With AM05, we obtain for hexagonal Li2Ni3Ba [No. 191] (lattice parameters set to BaNi3Zn2 values) a magnetization M of 0.00 μ_B/atom. With DFT (PBEsol), we obtain for rhombohedral HfZnF6 [No. 148] a bulk modulus B of 6 GPa. Calculations on rhombohedral Hg5Mg2S7 [No. 160] with r2SCAN+rVV10+SOC yield a calculated E_gap of 0.34 eV. Calculations on InGaTe2 [P3m1] (-1.2% biaxial strain in the (0001) plane) with r2SCAN+D3(BJ) yield an energy relative to the unstrained structure of 2.396 meV atom⁻¹ and a direction-averaged in-plane stress σip (positive for tension) of -0.986 GPa. Calculations on Ta2Ru [I4/mmm] with MS2 (remark: doubtful: it includes the strain energy of another functional's geometry) yield a heat of formation of -0.29 eV atom⁻¹. Calculations on CoPdO2 delafossite (biaxial ε∥ = -1.2%, (0001) plane) with r2SCAN+SOC yield a V/N of 10.0 Å³ per atom. Calculations on orthorhombic Cu3HfSe2S2 [No. 35] with DFT (PBEsol) yield a bulk modulus B of 37 GPa. Calculations on tetragonal W2Ca3N6 [No. 139] with r2SCAN meta-GGA yield a heat of formation of -1.10 eV atom⁻¹. With r2SCAN meta-GGA, we obtain for Zr6CuP2 [P-62m] a cell length a of 7.314 Å, a c of 3.676 Å, a calculated density of 6.560 g cm⁻³ and an average nearest-neighbor distance of 2.735 Å. With SevenNet-l3i5 (machine-learned potential), we obtain for LaPb3 [R-3m] a frequency of the highest optical mode at Γ in the computed cell of 100.6 1/cm. Calculations on orthorhombic Ba4SeS2Te [No. 47] (under uniaxial strain of +1.5% in the [001] direction) with MACE-MPA-0 (machine-learned potential) yield a V/N of 37.5 Å³ per atom. Calculations on tetragonal Ti2Pr2O5S2 [No. 139] with r2SCAN meta-GGA yield a magnetization M of 0.36 μ_B/atom.